Simulation summary

| formula | functional | nearest-neighbour distance to Pt at the preferred adsorption site [Å] | adsorption height at the most stable site, measured from the clean surface's topmost atom [Å] | Bader charge at the lowest-energy site [e] | adatom local spin magnetic moment, magnitude, by Hirshfeld analysis at the energetically most favourable site [μ_B] |
|---|---|---|---|---|---|
| a single Pd adatom on Pt(100) | r2SCAN+rVV10 | 2.63 | 1.68 | 0.13 | 0.00 |